Calculated properties

## AgFNa2Po (No. 123)
DFT-PBEsol results
volume per atom: 20.5 Å3/atom

## Pt3Ti5 (No. 115)
DFT-HSE06 results
bulk elastic modulus: 193 GPa

## AgCsK2O2 (No. 139)
DFT-PBEsol results
n∞ (orientational average): 1.935

## CsRb2InBr4 (P2/m), +3.6% uniaxial strain along [010], other dimensions held
DFT-r2SCAN results
E_strained − E_unstrained: 3.565 meV per atom
longitudinal stress in uniaxial tension (+) or compression (−): 0.728 GPa